r2SCAN with spin-orbit coupling predicts that TiRuRhIn (space group R$\bar{3}$m) (temperature: 300, doping: 20) has a conductivity effective mass at an electron concentration of 10²⁰ cm⁻³ and 300 K of 0.45 m₀ and a hole conductivity effective mass m*$_c$ (p = 10²⁰ cm⁻³, T = 300 K) of 0.32 m₀. r2SCAN with spin-orbit coupling gives LiBiTe$_2$ (space group R$\bar{3}$m) (temperature: 300, doping: 20) a conductivity effective mass at an electron concentration of 10²⁰ cm⁻³ and 300 K of 0.38 m₀, a doping-optimized n-type power factor at 300 K for a 10 fs scattering time of 3.7 μW/(cm K²), a (S²σ)_max for electron doping along the highest-PF axis (CRTA, τ = 10 fs, T = 300 K) of 5.7 μW/(cm K²), a hole conductivity effective mass m*$_c$ (p = 10²⁰ cm⁻³, T = 300 K) of 0.86 m₀, a p-type PF_max (300 K, τ = 10 fs) of 33.7 μW/(cm K²) and a doping-optimized p-type power factor along the most favorable axis at 300 K for a 10 fs scattering time of 36.2 μW/(cm K²).